Calculated properties

crystal & system & method & remark & N 1s core ionization energy (relative to the vacuum level of the surface with no adsorbate, calibrated using one experimental peak) [eV] & N 1s core-level shift with respect to the substrate line [eV] \\
\hline
β-Si$_3$N$_4$(0001) (6.0 NH$_2$/nm², 6.0 NH/nm²) & surface N atom (bonded to 2 H and Si, and to C of the adsorbate; donating an H bond to N; 0.1 Å above the adsorbate-free surface's top heavy atom) beside intact adsorbed CH2, adsorbed at a surface density of 0.67 × 10¹⁴ per cm² & PBEsol ΔSCF on r2SCAN+rVV10 geometries & its lab check passed, but had no case like this; at best metastable, as a reacted form is lower & 404.06 & 3.51 \\